Simulation summary

* wurtzite-structure AlN with 12.5% anion-site occupancy by oxygen and 4.17% charge-compensating metal-site vacancies, zero stress, Al46N42O6 supercell, homogeneous polarization switching via the layered hexagonal phase: r2SCAN+rVV10 (remark: not checked against measurements) energy barrier to polarisation reversal, ΔEb 192.0 meV per formula unit, energy of the polarization-reversed state with respect to the starting state, for a fixed dopant arrangement 0.0 meV per formula unit
* aqueous-phase scission of the scandium–oxygen bond in Sc(OH)2(H2O)-OSc(OH)2(H2O) (a molecular model for Sc2O3) by the HF2⁻ ion, 3 additional explicit waters, etchant concentration 1 mol L⁻¹, via initial coordination of the entering ligand to the metal, not the lowest route located: ωB97M-V/C-PCM//B3LYP-D4 (remark: this method missed its lab check; the metal has fewer neighbors than in many solids, so may react far more easily than its film; the metal may hold too few waters; ωB97M-V's barriers on metals are below measured ones; forms with a further bridge, which can be much lower, were left out) effective activation Gibbs energy at 25 °C (maximum rise above the lowest preceding minimum, reactants included) 66.2 kJ/mol
* a-InGaZnO4 (cooling rate 3 K/ps), Ga atom (bonded to 4 O; 2.77 Å from the defect) at an O vacancy holding one H (charge +1; as H on metal; the missing O was bonded to 1 In, 1 Ga and 1 Zn; nearest metals In at 1.7 Å, Ga at 2.1 Å, Zn at 2.2 Å, Zn at 2.8 Å and Ga at 3.0 Å): DFT (r2SCAN) (remark: not checked against measurements; a learned potential made the glass; without the cell's charged background, about 0.2 eV higher per unit of positive charge; with the core hole its sign may differ) initial-state chemical shift of the Ga 1s binding energy from its mean in the defect-free film 0.31 eV, Ga 1s binding energy shift without final-state effects, relative to the same atom in the absence of the defect 0.04 eV
* one Re atom on free-standing monolayer 1H-MoS2 with O in place of one S of the upper face: RPBE on r2SCAN+rVV10 geometries (remark: not checked against measurements; a trap on the path costs more to leave; from below, a trap on the path costs more to leave) energy barrier for penetration through the sheet from above, measured from the landing site 1.75 eV, Ea for penetration of the sheet from below, from the landing site 1.75 eV